Task: estimate the r2SCAN result for monoclinic BiSn<sub>4</sub>As<sub>2</sub> [C2/m].
Answer: volume 27 Å³ per atom

Task: estimate the HSE06 result for the (100) surface of IrRh2Co4 [C2/m] (8.5 Å film).
Answer: theoretical band gap 0.0 eV

Task: estimate the optB88-vdW result for a neutral chlorine interstitial in orthorhombic W<sub>6</sub>PCl<sub>17</sub> [Imm2] (24 atoms per supercell).
Answer: net spin moment of the cell 1.055 μB and largest spin moment on one atom 0.752 μB

Task: estimate the r2SCAN result for rhombohedral CuZr<sub>4</sub>C<sub>2</sub>N [R-3m].
Answer: lattice constant a 3.318 Å, lattice constant c 35.75 Å, density 6.820 g/cm³, mean distance to the nearest neighbour 2.373 Å and shortest distance between two atoms 2.299 Å

Q: What does HSE06 give for a two-dimensional structure of monoclinic ordered PdSe<sub>0.5</sub>S<sub>1.5</sub> [Pc] (thickness 1 layer)?
A: The theoretical band gap is 1.7 eV.

Task: estimate the MACE-MPA-0 (machine-learned potential) result for tetragonal BiTaY<sub>2</sub>O<sub>8</sub> [I-4m2].
Answer: shear modulus (Hill average) 31.55 GPa, Young's modulus (Hill average) 86.80 GPa, highest zone-centre vibration of the computed cell 860.9 cm⁻¹, energy of mixing from YBiO4 and YTaO4 in the I41/amd structure 4.323 meV/atom, Poisson's ratio (Hill average) 0.376 and longitudinal speed of sound in a polycrystal 5.088 km/s

Q: What does PBEsol give for a neutral Se vacancy in MnBi2Se4 [I41/amd] (28-atom cell)?
A: The theoretical gap between filled and empty levels is 0.000 eV.

Task: estimate the PBEsol result for cubic Co<sub>3</sub>CdO<sub>4</sub> [Pm-3m] (remark: not the ground state).
Answer: energy of mixing from CdO and CoO in the Fm-3m structure 170.3 meV/atom, Poisson's ratio (Hill average) 0.452, longitudinal speed of sound in a polycrystal 5.397 km/s, transverse speed of sound in a polycrystal 1.602 km/s and elastic Debye temperature 249.8 K

Task: estimate the PBEsol result for a neutral aluminum vacancy (5-fold site) in tetragonal Al<sub>2</sub>AuPtCa [P4/nmm] (30 atoms per supercell).
Answer: density of states within about 0.4 eV of the Fermi level 0.492 states/eV per atom

Task: estimate the PBEsol result for a silicon substitutional on germanium (site 2 of 4) in monoclinic CuNiLa<sub>2</sub>Ge<sub>4</sub> [C2] (substitution level 1/16).
Answer: substitution energy 0.0 eV

Q: What does r2SCAN give for a neutral zinc vacancy in hexagonal ZnPd<sub>5</sub> [P-62m] (36 atoms per supercell)?
A: The mean outward shift of the defect site's first shell of neighbours is -0.012 Å and the largest shift of a host atom is 0.021 Å.

Task: estimate the r2SCAN result for the (100) surface of ZrTa2C [Cmmm] (4.8 Å film).
Answer: theoretical band gap 0.0 eV

Task: estimate the M05-2X result for triclinic HgBa<sub>2</sub>AsSb [P-1].
Answer: theoretical widest gap near the Fermi level 2.635 eV and theoretical gap between filled and empty levels 2.635 eV

Q: What does r2SCAN give for orthorhombic Ir<sub>5</sub>Ti [Cmmm]?
A: The volume is 14 Å³ per atom.

Q: What does r2SCAN give for the (100) surface of Rh3Ga [I4/mmm] (3.8 Å film)?
A: The surface energy is 2.2 J/m².

Task: estimate the v2-sregTM result for the (001) surface of Ir2Rh [Immm] (12.1 Å film).
Answer: density of states within about 0.2 eV of the Fermi level 1.374 states/eV per atom

Q: What does mBEEF give for rhombohedral Ti<sub>4</sub>Hf<sub>4</sub>C<sub>5</sub> [R3m]?
A: The formation energy is -0.8 eV per atom.

Q: What does vdW-DF-cx give for tetragonal Fe<sub>8</sub>Si [I4/mmm] (remark: doubtful: it includes the strain energy of another functional's geometry)?
A: The formation energy is -0.1 eV per atom.

Task: estimate the PBEsol result for monoclinic Ba<sub>2</sub>GeTe<sub>5</sub> [Cm].
Answer: lattice constant a 8.762 Å, lattice constant b 11.21 Å and lattice constant c 7.286 Å

Q: What does HSE06 give for a platinum substitutional on palladium (site 1 of 3) in monoclinic Pd<sub>5</sub>Ca<sub>6</sub> [C2/m] (substitution level 1/15)?
A: The substitution energy is -0.5 eV.

Q: What does r2SCAN give for a boron substitutional on nitrogen (site 4 of 5) in orthorhombic Zr<sub>6</sub>HfC<sub>2</sub>N<sub>5</sub> [Imm2] (substitution level 1/10)?
A: The lattice constant a is 3.280 Å, the lattice constant b is 4.630 Å, the lattice constant c is 22.95 Å, the mean distance from the doped site to its 6 nearest neighbours is 2.332 Å and the change in volume per atom is 1.394 %.

Task: estimate the HSE12s result for cubic InNi<sub>2</sub>U [Fm-3m].
Answer: theoretical band gap 0.0 eV
As measured, it has a band gap of 0 eV (MnCu2Al type, a metal, no gap).

Q: What does r2SCAN give for tetragonal ZrY<sub>2</sub>Sb<sub>3</sub> [I4/mmm]?
A: The lattice constant a is 4.299 Å, the lattice constant c is 18.18 Å, the density is 6.269 g/cm³, the mean distance to the nearest neighbour is 2.994 Å and the shortest distance between two atoms is 2.948 Å.

Q: What does PBEsol give for hexagonal Ta<sub>3</sub>Se<sub>4</sub> [P6<sub>3</sub>/m]?
A: The volume is 21 Å³ per atom.